DFT results

[r²SCAN] Ti₇Ta₈SnC₁₆(132) in #2: surface energy σ = 1.55 J/m^2
[r²SCAN] CsSm2CuSe4 in Cmcm, (131) surface: surface energy σ = 0.46 J/m^2